Tl<sub>2</sub>PbZrS<sub>4</sub> [C2/c, monoclinic], neutral point defect H<sub>i</sub>, 32-site supercell, all Δμ = 0 relative to the elemental phases
functional: PBEsol
formation energy: 1.47 eV

Nb<sub>2</sub>W<sub>6</sub>Mo<sub>3</sub> [C2/m, monoclinic]
functional: PBEsol
average volume per atom: 15.9 Å3/atom

ScTi<sub>2</sub>NbC<sub>4</sub> [Imma, orthorhombic]
functional: HSE12s+SOC
calculated band gap E<sub>g</sub>: 0.00 eV

AgBiW2O8 [C2/m]
functional: MACE-MPA-0 (machine-learned potential)
average volume per atom: 14.3 Å3/atom

RuIn<sub>2</sub> [P4/mmm, tetragonal]
functional: HSE06
average volume per atom: 20.9 Å3/atom

Mg2CuAl [P4mm]
functional: EAM (force field)
modulus of rigidity (Hill average): 19.97 GPa
VRH-averaged elastic modulus E: 53.95 GPa
elastic stiffness coefficient c<sub>11</sub>: 98.09 GPa
elastic stiffness coefficient c<sub>12</sub>: 30.23 GPa
elastic stiffness coefficient c<sub>13</sub>: 51.62 GPa
elastic stiffness coefficient c<sub>33</sub>: 78.47 GPa

Zn<sub>3</sub>STe<sub>2</sub> [Cc, monoclinic]
functional: HSE06
formation energy per atom: -0.69 eV atom⁻¹

Mg<sub>2</sub>PdSn<sub>2</sub> [I4<sub>1</sub>/amd, tetragonal], (101) slab, 9.1 Å slab
functional: PBEsol
N(E) within ~0.2 eV of E<sub>F</sub>: 0.220 states/eV per atom

CaPtAl<sub>2</sub> [R3m, rhombohedral], (11-20) slab, 10.8 Å slab
functional: PBEsol
specific surface energy: 1.27 J/m²

BiSb<sub>3</sub>SeTe<sub>5</sub> [Cm, monoclinic], sheet, 1L
functional: rev-vdW-DF2
remark: doubtful
E<sub>vac</sub> − E<sub>VBM</sub>: 5.23 eV

ZrTi4Ir [C2/m]
functional: BEEF-vdW
N(E) within ~0.2 eV of E<sub>F</sub>: 1.164 states/eV per atom

Ti<sub>2</sub>Co<sub>3</sub>NiAl<sub>10</sub> [Amm2, orthorhombic]
functional: MACE-MPA-0 (machine-learned potential)
modulus of rigidity (Hill average): 84.70 GPa
VRH-averaged elastic modulus E: 208.5 GPa
maximum phonon frequency at Γ (simulation cell): 397.6 1/cm
excess enthalpy over a mechanical mixture of I4/mmm TiNi<sub>2</sub>Al<sub>5</sub> and I4/mmm TiCo<sub>2</sub>Al<sub>5</sub>: -1.611 meV per atom
Voigt-Reuss-Hill Poisson ratio ν<sub>VRH</sub>: 0.231
longitudinal wave velocity of the polycrystalline aggregate: 7.312 km/s

Ti<sub>2</sub>Mo<sub>2</sub>Ru [I4/mmm, tetragonal], (110) slab, 4.4 Å slab
functional: r²SCAN+D3(BJ)-ATM
work function Φ: 4.41 eV

HfTa<sub>5</sub>Mo<sub>4</sub> [P4/mmm, tetragonal], (101) slab, 12.6 Å slab
functional: PBEsol
work function Φ: 3.87 eV

Cu<sub>4</sub>Hg<sub>2</sub>Si<sub>2</sub>Te<sub>3</sub>S<sub>5</sub> [Pm, monoclinic]
functional: r²SCAN0
calculated band gap E<sub>g</sub>: 1.62 eV

La6GeSe5 [C2/m], (010) surface, 12.8 Å film
functional: r²SCAN+SOC
calculated band gap E<sub>g</sub>: 0.00 eV